DFT results

formula	symmetry	case	method	remark	result
La3Co2B2N3	I4/mmm	-	r2SCAN	-	volume 13.9 Å³ per atom
rubidium bisulfide (RbSH)	No. 11	-	HSE06	-	calculated least direct gap 4.32 eV; calculated band gap with spin-orbit coupling 4.30 eV
ScAlCO	No. 166	(01-12)-oriented surface	r²SCAN+rVV10	about 1.2 eV less on a face of like energy	semilocal electron affinity 2.76 eV; semilocal ionisation energy 3.37 eV
HoAgSeS	No. 156	(10-12)-oriented surface	HSE06, with the vacuum from r²SCAN+rVV10	4f levels left out	ionisation energy by HSE06 at the most stable face 5.83 eV; electron affinity by HSE06 3.04 eV